DFT results

We ran r2SCAN molecular dynamics on the recoil ejection of Br from the surface of clean Ge(100)-p(2×2) (buckled dimers) + 0.8 HBr/nm² (PKA: outermost Br with 1 Br–Ge bond to the surface, E_PKA = 3.839 eV, direction: outward normal, cell: 1.28 nm², temperature: 0 K, one trajectory) and found that its rise of the Br (at 18.39 fs) is 0.54 Å, its rise of the Br (at 38.19 fs) is 1.04 Å, its rise of the Br (at 60.19 fs) is 1.50 Å, its rise of the Br (at 90.99 fs) is 2.03 Å and its rise of the Br (at 126.19 fs) is 2.51 Å.